{"compound": "amorphous InGaZnO₄ with an amorphous SiO₂ overlayer", "system": "In atom (bonded to 4 O at 2.09 to 2.15 Å and 1 F at 2.10 Å; bonded to the added F; 0.8 Å into the amorphous InGaZnO4 from the interface) at an O vacancy with added 2 F (charge 0; 1.3 Å into the amorphous InGaZnO4 from the interface) in a stack", "method": "HSE06", "remark": "one small model of the interface", "q_In (IAO, ground state) [e]": 1.32}
{"compound": "amorphous InGaZnO₄ with an amorphous HfO₂ overlayer", "system": "In atom (bonded to 5 O at 2.19 to 2.35 Å and 1 Ga at 2.96 Å; 1.9 Å from the defect's centre; 4.7 Å into the amorphous InGaZnO4 from the interface) at an O vacancy (charge 0; 6.5 Å into the amorphous InGaZnO4 from the interface) in a stack", "method": "HSE06", "remark": "one small model of the interface", "q_In (IAO, ground state) [e]": 0.93}
{"compound": "Al2O3 on cation-terminated In0.5Ga0.5As(001)", "system": "In atom (bonded to 3 As at 2.67 to 2.72 Å and 1 In at 3.08 Å; 2.2 Å from the defect's centre; 6.1 Å into the In0.5Ga0.5As from the interface) at an As vacancy (charge +1; 4.8 Å into the In0.5Ga0.5As from the interface) in a stack", "method": "HSE06", "remark": "one small model of the interface; the alloy is an ordered stand-in", "q_In (IAO, ground state) [e]": 0.14}
{"compound": "amorphous InGaZnO₄ with an amorphous Al₂O₃ overlayer", "system": "In atom (bonded to 6 O at 2.06 to 2.33 Å; 3.5 Å from the defect's centre; 4.3 Å into the amorphous InGaZnO4 from the interface) at a Ga vacancy with added 2 H (charge +1; 2.0 Å into the amorphous InGaZnO4 from the interface) in a stack", "method": "HSE06", "remark": "one small model of the interface; includes a wider rearrangement of the stack; a lower structure may be missing", "q_In (IAO, ground state) [e]": 1.20}